DFT results

compound, space group, case, functional, remark, result
non-crystalline In–Ga–Zn oxide with [In]:[Ga]:[Zn] = 10:1:1, -, "In atom (bonded to 5 O; to 6 O without the defect; 2.57 Å from the defect) at an O vacancy (charge 0; the missing O was bonded to 4 In; nearest metals In at 1.5 Å, In at 1.9 Å, In at 2.4 Å, In at 2.6 Å and In at 3.7 Å)", LAK on r2SCAN geometries, "such values missed their lab check, which had only other elements; a learned potential made the glass; includes a lasting rearrangement of the glass", ¹¹⁵In C_Q -297 MHz
reaction H2* → 2 H* on Al-terminated RuAl(100) precovered with 7.4 CH3 per nm², -, 1.07 nm² cell, r2SCAN+rVV10//rev-vdW-DF2, "not checked against measurements; a stray imaginary mode, so a lower structure may lie near", ΔrE for separately adsorbed species -1.02 eV
ZrO₂:Nd (6.25 cat%) in the monoclinic P21/c phase with compensating V_O on 1.56% of sites, -, "clamped to the polar phase's (001) plane at 0% biaxial strain, in its own lowest orientation, one quasi-random Zr30Nd2O63 cell", r2SCAN meta-GGA, not checked against measurements, film energy relative to the polar orthorhombic phase (Pca2_1) film -22.4 meV per formula unit
gas-phase abstraction Ru(Me-amd)2(CO)2 + OH → Ru(CH3NC(CH2)NCH3)(Me-amd)(CO)2 + H2O, -, "Me-amd: N,N'-dimethylacetamidinate", ωB97X-D3(BJ), -, "bond length r(C–H) (reactant 1, reacting bond) 1.10 Å; Mayer bond order (MBO) of the reactive C–H bond in the first reactant 0.95; Hirshfeld charge of Ru in the first reactant 0.42 e; Hirshfeld partial charge on C at the reaction center of the first reactant -0.10 e"
α-cristobalite SiO2(101) with 4.9 single silanols per nm², -, "band of the Si-O stretch of O bonded to Hf and Si (one mode per cell) at the reacting site before the step O-Hf(C5H5)(OH)2* + H2O → O-Hf(OH)3* + CpH (earlier: HfCp(NMe2)3 binds at O-H and loses NMe2 as HNMe2, then H2O replaces the grafted group's NMe2 with OH, releasing HNMe2 (twice)), 1.6 nm² cell", r2SCAN+rVV10, not checked against measurements, "infrared intensity I⊥ (per cell, field perpendicular to the surface plane) 250 km/mol"
rutile (TiO₂), -, "F(O)-Vac(Ti) pair, charge -3", r2SCAN meta-GGA, "such values missed their lab check, which had only other elements", "defect-induced change in the 2p binding energy of one titanium atom 2.2 Å from the center of the defect (initial-state model, relative to the perfect crystal) -0.23 eV; defect-induced change in the 2p binding energy of one titanium atom 2.8 Å from the center of the defect (initial-state model, relative to the perfect crystal) -0.05 eV; mean initial-state Ti 2p binding energy shift of 3 atoms at 3.3 Å from the defect centre, relative to the pristine crystal -0.33 eV; defect-induced change in the 2p binding energy of one titanium atom 3.7 Å from the center of the defect (initial-state model, relative to the perfect crystal) -0.58 eV; defect-induced change in the 2p binding energy of one titanium atom 3.9 Å from the center of the defect (initial-state model, relative to the perfect crystal) -0.31 eV; defect-induced change in the 2p binding energy of one titanium atom 4.5 Å from the center of the defect (initial-state model, relative to the perfect crystal) -0.37 eV"
iridium silicide IrSi, #62, interstitial vanadium, RPBE on r2SCAN geometries, not checked against measurements, "dissolution energy of V, referenced to bulk V 1.47 eV"
zinc-blende InP, -, "Ga(P), in its lowest form at each charge", DD-r2SCAN, -, "defect relaxation volume in charge state -1 at EF = E_VBM 9.4 Å³; V_rel (q = -1, EF = CBM) -4.7 Å³; biaxial strain coefficient of the formation energy ((001) plane, tensile strain positive) in charge state -1, Fermi energy at the valence-band maximum -38 meV/%; strain derivative of the defect formation energy for uniaxial stress along [110] (tensile strain positive), charge state -1, EF at the VBM, minimum over defect orientations -38 meV/%; max. dE_f/dε over orientations (uniaxial stress ∥ [110], tensile ε > 0, q = -1, EF = E_VBM) 1 meV/%"